Calculated properties

## TcRu3O (space group P-3m1)
r2SCAN meta-GGA results
density: 10.69 g/cm3
formation energy ΔE_cp relative to the most competing phases: 51 meV per atom
E_coh: 6.08 eV/atom
total DOS at the Fermi energy: 0.53 per eV per atom

## Nd1 Rb1 S2 (space group R-3m)
r2SCAN meta-GGA results
remark: 4f levels left out
theoretical bandgap energy: 2.60 eV

## Na2Ca(CO3)2 (space group P-4), (211) surface
r2SCAN meta-GGA results
surface energy σ: 0.50 J/m²

## Ca2 Sn1 Te3 (space group I4/mmm), (110) slab
r2SCAN meta-GGA results
surface energy σ: 0.30 J/m²

## Rb2LiAlAs2 (space group P-4m2)
HSE06+D3 results
formation energy: -0.72 eV/atom

## As1 Br2 La8 Sb1 Sc8 Se20 (space group P1)
a fit to the RPA's screening (on r²SCAN's bands) results
range-separation parameter μ: 1.24 Å⁻¹

## Ag1 B2 O6 Sr2 (space group C2/m)
r2SCAN meta-GGA results
maximum atomic magnetic moment μ_max: 0.32 Bohr magnetons
μ_0M: 0.00 T
ferromagnetic stabilization energy relative to the lowest competing magnetic order: -31 meV per magnetic atom

## Ca2 O12 Re2 Tl1 V1 (space group C2/c)
r2SCAN meta-GGA results
volume: 14.0 Å³ per atom

## Cd4 Rh4 V1 Zn1 (space group Cmmm)
r2SCAN meta-GGA results
bulk modulus K: 113 GPa

## Ba2 Ir1 O6 Ta1 (space group Fm-3m), (100) slab
DFT (PBEsol) results
remark: may be polar
surface energy σ: 1.34 J/m²

## BaLa2Si28N40 (space group P1)
r2SCAN meta-GGA results
volume: 12.0 Å³ per atom

## Al2 B1 O6 Sc1 (space group Pnma)
r2SCAN meta-GGA results
magnetic moment: 0.00 Bohr magnetons per atom